compound & symmetry & system & theory & remark & result \\
\hline
LaMg5Ir2 & Immm & - & DFT (r2SCAN) & - & modulus of rigidity (G) 33 GPa; Young's modulus of elasticity 85 GPa \\
ScInTe2 & R-3m & - & hybrid DFT (HSE06) & - & calculated energy gap 0.00 eV \\
orthorhombic Pb$_{3}$Sr$_{7}$N$_{2}$ & Cmmm, orthorhombic & - & DFT (r2SCAN) & - & net magnetization 0.00 Bohr magnetons per atom \\
HoAuSeS & P3m1 & - & hybrid DFT (HSE06) & 4f levels left out & calculated energy gap 1.70 eV \\
rhombohedral MgCd$_{3}$C$_{4}$O$_{12}$ & R$\bar{3}$, rhombohedral & (01$\bar{1}$8) slab & r2SCAN+rVV10 & - & surface energy γ 0.66 J m⁻² \\
orthorhombic Ni$_{3}$Ta & Pmmn, orthorhombic & - & DFT (r2SCAN) & - & average vacancy-set energy 1.78 eV \\
hexagonal Al$_{8}$Nb$_{24}$BC$_{16}$F & P$\bar{6}$m2, hexagonal & ISPIN = 1 & DFT (r2SCAN) & - & volume per atom 13.1 Å3/atom \\
triclinic Cr$_{15}$Ca$_{16}$SeO$_{48}$ & P$\bar{1}$, triclinic & - & r2SCAN+U & - & bulk modulus B 189 GPa \\